Calculated properties

According to HSE06, cesium hexachloroniobate(V) (R-3m) has a calculated direct band gap of 3.438 eV.